Calculated properties

formula  symmetry  method  minimum optical phonon frequency ω$_{min}$ at the Γ point (imaginary modes negative) [cm^-1]
Al$_4$SbAs$_3$  P$\bar{4}$3m, cubic  GFN1-xTB (tight binding)  10.63